DFT results

Formula  Case  Theory  Remark  Mean length of its In-O bonds to the surface before the kick [Å]  In–F distance inside the group before the recoil kick [Å]  Q_Bader(group) before recoil [e]  net Bader charge of the kicked indium atom prior to recoil [e]  Mean Bader charge on the bonded O neighbors before the kick [e]
initially bare amorphous InGaZnO4, then modified (added HF: 3.4 per nm²)  recoil ejection of InF from the surface, kick along the outward normal to the group InF as a whole, which has 4 In-O bonds to the surface and whose In lies 1.92 Å below the highest atom, 1.16 nm² cell at 0 K  r2SCAN  a learned potential made the glass  2.15  2.05  1.23  1.99  -1.27